Computed values

crystal, case, functional, remark, result
(100) TiO2/SnO2 SL (anatase), "1 and 1 cation planes in turn, stress-free, space group Pmma, the ideal anatase cell's axes, single domain at 0 K and fixed strain", DFT (LDA), the same calculation in r2SCAN+rVV10 missed its lab check, permittivity between fields of ±1 MV/cm (normal to the layers) 48.9; polarization induced by 1 MV/cm (normal to the layers) 4.24 μC/cm²; energy density stored at 1 MV/cm (normal to the layers) 2.07 J/cm³
Ruddlesden–Popper (RP) compound Ca2TiO4, "stress-free, space group Pbca, the ideal Ruddlesden-Popper cell's axes a ≤ b, single domain at 0 K and fixed strain", DFT-PBEsol, the same calculation in r2SCAN+rVV10 missed its lab check, permittivity between fields of ±1 MV/cm (along b) 80.8; polarization induced by 1 MV/cm (along b) 7.06 μC/cm²; energy density stored at 1 MV/cm (along b) 3.40 J/cm³
rutile-structured TiO2 with Ti-site Sn substitution (7 in 8 f.u.), "one quasi-random cell, stress-free, space group Immm, the ideal rutile cell's axes a ≤ b, single domain at 0 K and fixed strain", DFT-PBEsol, the same calculation in r2SCAN+rVV10 missed its lab check; undoped rutile TiO2 comes out much too soft, permittivity between fields of ±1 MV/cm (along b) 19.1; polarization induced by 1 MV/cm (along b) 1.60 μC/cm²; energy density stored at 1 MV/cm (along b) 0.81 J/cm³
rutile TiO2 with 1 Zr for Ti in 8 formula units, "(110) film at 0% biaxial strain, space group C2/m, the ideal rutile cell's axes a ≤ b, single domain at 0 K and fixed strain", r²SCAN+rVV10 with PBEsol's Born charges and ε∞, this method missed its lab check; for one orientation of the dopants; undoped rutile TiO2 comes out much too soft, permittivity between fields of ±1 MV/cm (normal to the film) 140; polarization induced by 1 MV/cm (normal to the film) 12.30 μC/cm²; energy density stored at 1 MV/cm (normal to the film) 5.66 J/cm³